First-principles data

According to r²SCAN+D3(BJ)-ATM, monoclinic GaAl3N3P [No. 8] has a Ga4N3P–Al4N3P mixing energy (Cm endmembers as reference) of 4.947 meV atom⁻¹.